First-principles data

| Formula | Symmetry | System | Theory | Remark | Result |
|---|---|---|---|---|---|
| Sc3CoAu2 | P4/mmm | Zn substituting for Au, 12.5% Zn | HSE06 | - | D(E) averaged from about 0.4 eV below to about 0.4 eV above EF 0.451 states/eV per atom; near-EF spin polarization 8.99 %; maximum local spin moment 1.651 μ_B |
| NbRu3TaTi | P4mm, tetragonal | - | r2SCAN | - | D(E) averaged from about 0.4 eV below to about 0.4 eV above EF 0.684 states/eV per atom |
| AlAuHf | P31m, trigonal | neutral antisite Al on the Hf sublattice, supercell size: 27 atoms | HSE06 | - | D(E) averaged from about 0.4 eV below to about 0.4 eV above EF 0.227 states/eV per atom |
| Al3Cu3NbTa | P4mm, tetragonal | - | PBEsol | - | D(E) averaged from about 0.4 eV below to about 0.4 eV above EF 0.551 states/eV per atom |
| Ru2CoNi | P-6m2 | neutral Co vacancy, 36-atom cell | PBEsol | - | D(E) averaged from about 0.4 eV below to about 0.4 eV above EF 1.317 states/eV per atom; near-EF spin polarization 4.13 %; total spin magnetic moment of the cell 5.342 μ_B; maximum local spin moment 0.873 μ_B |
| C2SiZr3 | P6_3/mmc, hexagonal | - | HSE06 | - | D(E) averaged from about 0.4 eV below to about 0.4 eV above EF 0.250 states/eV per atom |
| Al5Ti | Cmmm, orthorhombic | neutral H interstitial, supercell size: 36 atoms | TM | - | D(E) averaged from about 0.4 eV below to about 0.4 eV above EF 0.563 states/eV per atom |
| Ca2MgZn3 | P6_3/mmc, hexagonal | Ag atom occupying a Mg lattice site, 1 out of 6 | PBEsol | - | D(E) averaged from about 0.4 eV below to about 0.4 eV above EF 0.539 states/eV per atom |
| Mg2Pd9Ta | P4/mmm, tetragonal | neutral Pd vacancy defect (site 1 of 4), supercell size: 24 atoms | MS-PBEl | - | D(E) averaged from about 0.4 eV below to about 0.4 eV above EF 0.709 states/eV per atom |
| CaIn12La3 | P4/mmm, tetragonal | neutral In interstitial, supercell size: 32 atoms | r2SCAN | - | D(E) averaged from about 0.4 eV below to about 0.4 eV above EF 0.449 states/eV per atom |
| SbSc4Te4 | C2/m, monoclinic | neutral Te vacancy defect (5-fold site), supercell size: 27 atoms | r2SCAN | - | D(E) averaged from about 0.4 eV below to about 0.4 eV above EF 0.454 states/eV per atom |
| Hf3NbS8 | P-3m1, trigonal | P atom occupying a S lattice site (site 3 of 4), 1 out of 24 | optB88-vdW | - | D(E) averaged from about 0.4 eV below to about 0.4 eV above EF 0.325 states/eV per atom |
| Cu2GeLaSi | I4mm, tetragonal | Sb atom occupying a Si lattice site, 1 out of 5 | N12 | - | D(E) averaged from about 0.4 eV below to about 0.4 eV above EF 0.277 states/eV per atom |
| Zr2Se | P63/mmc | - | HSE06 | - | D(E) averaged from about 0.4 eV below to about 0.4 eV above EF 0.442 states/eV per atom |
| 1T-NbSe2 | P-3m1, trigonal | Ni atom occupying a Nb lattice site, 1 out of 9 | r2SCAN+rVV10 | - | D(E) averaged from about 0.4 eV below to about 0.4 eV above EF 0.503 states/eV per atom |
| PdAl4Si | R-3m | Zn substituting for Al (4-fold site), 1 in 16 | N12 | doubtful | D(E) averaged from about 0.4 eV below to about 0.4 eV above EF 0.339 states/eV per atom |
| Ag5Pd4 | I4/mmm, tetragonal | Cd atom occupying an Ag lattice site (next to 6 Ag and 6 Pd), 1 out of 15 | LDA | doubtful | D(E) averaged from about 0.4 eV below to about 0.4 eV above EF 0.552 states/eV per atom |
| In4Ir2Y3 | P-6, hexagonal | Au atom occupying an Ir lattice site (next to 3 In and 6 Y), doped with 25% gold | MS-B86bl | - | D(E) averaged from about 0.4 eV below to about 0.4 eV above EF 0.503 states/eV per atom |
| AlIr2Zn | P4/mmm, tetragonal | neutral antisite Al on the Zn sublattice, supercell size: 32 atoms | TM | - | D(E) averaged from about 0.4 eV below to about 0.4 eV above EF 0.253 states/eV per atom |
| InNb3 | P4/mmm, tetragonal | - | PBEsol | - | D(E) averaged from about 0.4 eV below to about 0.4 eV above EF 0.654 states/eV per atom |
| RuPt2CuAl2 | P-4m2 | neutral Cu vacancy, 24-atom cell | r2SCAN | - | D(E) averaged from about 0.4 eV below to about 0.4 eV above EF 0.681 states/eV per atom |
| Ir | I4/mmm, tetragonal | As on a lattice site, 1 out of 36 | r2SCAN | - | D(E) averaged from about 0.4 eV below to about 0.4 eV above EF 0.916 states/eV per atom |
| BaNb4O6 | Cmmm | P substituting for O (4-fold site), 1 in 18 | r2SCAN+D3(BJ) | - | D(E) averaged from about 0.4 eV below to about 0.4 eV above EF 0.268 states/eV per atom |
| CaMg3Zn8 | Cm, monoclinic | neutral Zn vacancy defect (site 3 of 4), supercell size: 36 atoms | r2SCAN | - | D(E) averaged from about 0.4 eV below to about 0.4 eV above EF 0.291 states/eV per atom |